Pd7ZnAs2 (space group I4/mmm); r2SCAN; minimum Pd–As interatomic distance 2.47 Å; NN Pd–Pd separation 2.76 Å; minimum Pd–Zn interatomic distance 2.76 Å
La2PaN4 (space group Pbam); r2SCAN; minimum Pa–N interatomic distance 2.15 Å; minimum La–N interatomic distance 2.45 Å
La2EuB10O19 (space group C2); r2SCAN; minimum B–O interatomic distance 1.35 Å; minimum La–O interatomic distance 2.32 Å; minimum Eu–O interatomic distance 2.42 Å
ordered SrMg0.75Zn0.25 (space group P4/mmm); r2SCAN; minimum Sr–Zn interatomic distance 3.42 Å; minimum Sr–Mg interatomic distance 3.61 Å
In2O3 (space group C2/m); r2SCAN; minimum In–O interatomic distance 2.06 Å
Ac2TeS2 (space group P-3m1); r2SCAN+rVV10; minimum Ac–S interatomic distance 2.93 Å; minimum Ac–Te interatomic distance 3.53 Å
Co3Zr4Si (space group Pm); r2SCAN; minimum Co–Si interatomic distance 2.49 Å; minimum Zr–Co interatomic distance 2.61 Å
AuSr2 (space group Pnnm); r2SCAN; minimum Sr–Au interatomic distance 3.12 Å
V3Mn3Se8 (space group R-3m); r2SCAN; minimum Mn–Se interatomic distance 2.47 Å; minimum V–Se interatomic distance 2.57 Å
Na2Cl3F6 (space group C2/c); r2SCAN; minimum Cl–F interatomic distance 1.82 Å; minimum Na–F interatomic distance 2.26 Å
RhRu2LaB2 (space group Cmmm); r2SCAN; minimum Ru–B interatomic distance 2.19 Å; minimum Rh–B interatomic distance 2.24 Å; NN La–La separation 3.01 Å
GaMn4C2P (space group P-6m2); r2SCAN; minimum Mn–C interatomic distance 1.95 Å; minimum Mn–P interatomic distance 2.35 Å; minimum Mn–Ga interatomic distance 2.68 Å